| compound | system | method | remark | initial-state Ga 1s binding-energy shift (relative to its element's mean in the defect-free film) [eV] | initial-state Ga 1s binding-energy shift (relative to the same atom without the defect) [eV] |
|---|---|---|---|---|---|
| amorphous InGaZnO4 of low density (4.75 g/cm³) | Ga atom (bonded to 4 O; 3.39 Å from the defect) at an O vacancy holding two H (charge 0; as two H on metals; the missing O was bonded to 1 In and 3 Zn; nearest metals Zn at 1.8 Å, In at 1.9 Å, Zn at 2.0 Å, Zn at 3.2 Å and Zn at 3.2 Å) | r²SCAN | not checked against measurements; a learned potential made the glass; includes a lasting rearrangement of the glass; with the core hole its sign may differ | 0.12 | 0.17 |
| In-Ga-Zn oxide (amorphous, 1:4:1 metal atomic ratio) | Ga atom (bonded to 5 O; 3.13 Å from the defect) at an O vacancy (charge +2; the missing O was bonded to 1 In, 1 Ga and 1 Zn; nearest metals Ga at 2.0 Å, Zn at 2.3 Å, In at 2.8 Å, Ga at 3.1 Å and Zn at 3.1 Å) | r²SCAN | not checked against measurements; a learned potential made the glass; includes a lasting rearrangement of the glass; without the cell's charged background, about 0.2 eV higher per unit of positive charge; with the core hole its sign may differ | -0.01 | 0.06 |
| amorphous In-Ga-Zn oxide (In:Ga:Zn = 2:1:3) | Ga atom (bonded to 4 O; 3.44 Å from the defect) at an O vacancy (charge +2; the missing O was bonded to 2 In and 1 Zn; nearest metals Zn at 2.3 Å, In at 2.3 Å, In at 2.8 Å, In at 3.1 Å and In at 3.2 Å) | r²SCAN | not checked against measurements; a learned potential made the glass; without the cell's charged background, about 0.2 eV higher per unit of positive charge; with the core hole its sign may differ | 0.21 | -0.08 |
| gallium zinc oxide (amorphous, 1 Ga per 5 Zn) | Ga atom (neighbours O at 1.84, 1.85 and 1.86 Å; H at 1.62 Å; nearest metal Zn at 3.02 Å; 1.62 Å from the defect) at an O vacancy holding two H (charge +2; as one H on metal and a hydroxyl; the missing O was bonded to 2 Ga and 1 Zn; nearest metals Ga at 1.7 Å, Zn at 2.0 Å, Ga at 2.9 Å, Zn at 3.0 Å and Ga at 3.3 Å) | r²SCAN | not checked against measurements; a learned potential made the glass; without the cell's charged background, about 0.2 eV higher per unit of positive charge; with the core hole its sign may differ | 0.60 | 0.43 |
| indium gallium oxide (amorphous, 1 In per 1 Ga) | Ga atom (bonded to 4 O; 3.77 Å from the defect) at an O vacancy (charge 0; the missing O was bonded to 1 In and 2 Ga; nearest metals In at 1.3 Å, Ga at 1.6 Å, In at 3.5 Å, Ga at 3.5 Å and Ga at 3.5 Å) | r²SCAN | not checked against measurements; a learned potential made the glass; includes a lasting rearrangement of the glass; with the core hole its sign may differ | -0.16 | -0.05 |
| gallium zinc oxide (amorphous, 5 Ga per 1 Zn) | Ga atom (bonded to 5 O; 3.52 Å from the defect) at interstitial H (charge -1; as H on metal; nearest metals Zn at 1.7 Å, Ga at 1.7 Å, Ga at 2.6 Å, Ga at 2.6 Å and Ga at 3.3 Å) | r²SCAN | not checked against measurements; a learned potential made the glass; usually not the lowest form at this charge; without the cell's charged background, about 0.2 eV higher per unit of positive charge; with the core hole its sign may differ | -0.04 | 0.16 |
| amorphous In-Ga-Zn oxide (In:Ga:Zn = 2:3:1) | Ga atom (bonded to 5 O; 3.91 Å from the defect) at interstitial H (charge -1; as H on metal; nearest metals In at 1.8 Å, Ga at 1.9 Å, In at 2.5 Å, Zn at 2.6 Å and In at 3.2 Å) | r²SCAN | not checked against measurements; a learned potential made the glass; usually not the lowest form at this charge; without the cell's charged background, about 0.2 eV higher per unit of positive charge; with the core hole its sign may differ | -0.27 | -0.39 |
| amorphous In-Ga oxide (In:Ga = 1:5) | Ga atom (bonded to 4 O; 3.33 Å from the defect) at an O vacancy (charge 0; the missing O was bonded to 1 In and 2 Ga; nearest metals Ga at 1.4 Å, In at 2.0 Å, Ga at 2.7 Å, Ga at 2.9 Å and Ga at 3.3 Å) | r²SCAN | not checked against measurements; a learned potential made the glass; with the core hole its sign may differ | 0.36 | 0.22 |
| In-Ga-Zn oxide (amorphous, 2:1:2 metal atomic ratio) | Ga atom (bonded to 5 O; 2.95 Å from the defect) at interstitial H (charge -1; as a hydroxyl; nearest metals In at 2.7 Å, Zn at 2.7 Å, Zn at 2.7 Å, Ga at 2.9 Å and Zn at 3.0 Å) | r²SCAN | not checked against measurements; a learned potential made the glass; metals trap two of the electrons, and in HSE06 such forms are almost never as stable as charge +1; includes a lasting rearrangement of the glass; without the cell's charged background, about 0.2 eV higher per unit of positive charge; with the core hole its sign may differ | -0.14 | 0.00 |
| In-Ga-Zn oxide (amorphous, 1:3:2 metal atomic ratio) | Ga atom (neighbours O at 1.82, 1.86 and 1.93 Å; H at 1.55 Å; nearest metal Ga at 3.20 Å; 1.55 Å from the defect) at an O vacancy with one H 3.9 Å away (charge -1; as H on metal; the missing O was bonded to 2 Ga and 1 Zn; the metals nearest to the vacant site are Zn at 1.2 Å, Ga at 1.8 Å, Ga at 2.2 Å, Zn at 3.1 Å and Zn at 3.6 Å) | r²SCAN | not checked against measurements; a learned potential made the glass; metals trap two of the electrons, and in HSE06 such forms are almost never as stable as charge +1; includes a lasting rearrangement of the glass; without the cell's charged background, about 0.2 eV higher per unit of positive charge; with the core hole its sign may differ | -0.26 | 0.04 |
| amorphous In-Ga oxide (In:Ga = 1:2) | Ga atom (neighbours O at 1.79, 1.85, 1.86 and 1.99 Å; nearest metal Ga at 2.84 Å; 2.8 Å from the defect) at an O vacancy (charge +2; the missing O was bonded to 3 Ga; nearest metals Ga at 1.8 Å, Ga at 2.1 Å, Ga at 2.8 Å, In at 3.1 Å and Ga at 3.5 Å) | r²SCAN | not checked against measurements; a learned potential made the glass; without the cell's charged background, about 0.2 eV higher per unit of positive charge; with the core hole its sign may differ | 0.06 | 0.34 |
| amorphous Ga-Zn oxide (Ga:Zn = 2:1) | Ga atom (bonded to 4 O; 3.70 Å from the defect) at an O vacancy (charge 0; the missing O was bonded to 2 Ga and 1 Zn; nearest metals Ga at 1.4 Å, Zn at 1.7 Å, Ga at 1.8 Å, Zn at 3.3 Å and Ga at 3.5 Å) | r²SCAN | not checked against measurements; a learned potential made the glass; with the core hole its sign may differ | -0.10 | 0.09 |
| indium gallium oxide (amorphous, 2 In per 1 Ga) | Ga atom (bonded to 6 O; 3.89 Å from the defect) at interstitial H (charge -1; as H on metal; nearest metals In at 1.9 Å, In at 2.0 Å, In at 2.3 Å, Ga at 3.2 Å and In at 3.3 Å) | r²SCAN | not checked against measurements; a learned potential made the glass; usually not the lowest form at this charge; without the cell's charged background, about 0.2 eV higher per unit of positive charge; with the core hole its sign may differ | 0.00 | -0.11 |
| In-Ga-Zn oxide (amorphous, 1:1:4 metal atomic ratio) | Ga atom (bonded to 4 O; 3.72 Å from the defect) at an O vacancy holding one H (charge +1; as H on metal; the missing O was bonded to 1 Ga and 2 Zn; nearest metals Ga at 1.8 Å, Zn at 2.1 Å, Zn at 2.8 Å, Zn at 3.2 Å and Zn at 3.3 Å) | r²SCAN | not checked against measurements; a learned potential made the glass; without the cell's charged background, about 0.2 eV higher per unit of positive charge; with the core hole its sign may differ | 0.50 | 0.33 |
| In-Ga-Zn oxide (amorphous, 4:1:1 metal atomic ratio) | Ga atom (bonded to 4 O; to 5 O without the defect; 2.06 Å from the defect) at an O vacancy (charge +2; the missing O was bonded to 2 In and 1 Ga; nearest metals In at 2.0 Å, Ga at 2.1 Å, In at 2.7 Å, Zn at 3.1 Å and Ga at 3.1 Å) | r²SCAN | not checked against measurements; a learned potential made the glass; without the cell's charged background, about 0.2 eV higher per unit of positive charge; with the core hole its sign may differ | 0.06 | 0.31 |
| Ga<sub>2</sub>O<sub>3</sub> with an amorphous structure | Ga atom (bonded to 4 O; 3.29 Å from the defect) (the lower in shift of 2 such) at interstitial H (charge -1; as H on metal; nearest metals Ga at 1.6 Å, Ga at 1.8 Å, Ga at 3.3 Å, Ga at 3.3 Å and Ga at 3.4 Å) | r²SCAN | not checked against measurements; a learned potential made the glass; usually not the lowest form at this charge; without the cell's charged background, about 0.2 eV higher per unit of positive charge; with the core hole its sign may differ | -0.27 | -0.20 |